Crystal & Symmetry & Method & Formation energy from the elements [eV/atom] & experimental value \\
\hline
Bi$_{2}$GeTe$_{4}$ & R-3m, #166 & rev-vdW-DF2 & -0.18 & formation enthalpy = -149.8 kJ/mol (298 K, EMF) \\
Ag$_{2}$CdSiO$_{4}$ & I-4, #82 & r2SCAN+rVV10 & -1.49 & - \\
Cu$_{2}$ZnSnTeSe$_{3}$ & Cm, #8 & HSEsol & -0.46 & - \\
Heusler Pd$_{2}$MnSn & - & r²SCAN & -0.53 & - \\
Rh4Si3As & Pm & r2SCAN+rVV10 & -0.78 & - \\
Sr2FeAlO6 & Fm-3m & r2SCANh & -2.58 & - \\
Ca2SnCl6 & P-31m & r2SCAN+rVV10 & -2.24 & - \\
SrCu$_{2}$O$_{3}$ & Cmmm, #65 & r²SCAN & -1.54 & - \\
ilmenite nickel titanium oxide & R-3, #148 & r²SCAN & -2.48 & formation enthalpy = -2.4924 eV/atom (298 K) \\
AgWO$_{4}$ & P-1, #2 & r2SCAN+U & -1.52 & - \\
Ba$_{3}$Ni$_{6}$V$_{2}$O$_{8}$(AsO$_{4}$)$_{4}$ & P1, #1 & r²SCAN & -1.96 & - \\
Sm$_{2}$MnTiO$_{6}$ & P2$_{1}$/c, #14 & r²SCAN & -3.34 & - \\
Ba$_{2}$SiSe$_{3}$S & P2$_{1}$/m, #11 & r2SCAN+rVV10 & -1.75 & - \\
HgCo$_{2}$S$_{4}$ & Fd-3m, #227 & r2SCAN+rVV10 & -0.44 & - \\
CuAl$_{2}$Cr$_{3}$S$_{8}$ & R3m, #160 & r²SCAN & -1.11 & - \\
Cu3Mn3O8 & P43212 & r2SCAN+U & -1.45 & - \\
InSbO4·H2O & P-1 & r²SCAN & -1.33 & - \\
ThRhAl & P-62m, #189 & r²SCAN & -0.95 & - \\
defect chalcopyrite cadmium indium telluride & I-4, #82 & HSE06+D3 & -0.42 & - \\
Al$_{4}$C$_{2}$SeS & R3m, #160 & r²SCAN & -0.66 & - \\
NaSbI4 & P2/c & r2SCAN+rVV10 & -0.69 & - \\
iridium monoboride & P-6m2, #187 & r²SCAN & -0.21 & - \\
BeCdSi$_{2}$P$_{4}$ & I-42m, #121 & r²SCAN & -0.29 & - \\
Gd2AgTl & Fm-3m & r²SCAN & -0.38 & - \\